A neutral missing aluminum atom (VAl) (12-fold site) in Hf₃CrAl₂C₂ [P3m1, #156] (32-atom supercell) was studied in HISS, where its total magnetization of the cell equals 7.358 Bohr magnetons and its highest spin moment of any atom equals 2.601 Bohr magnetons.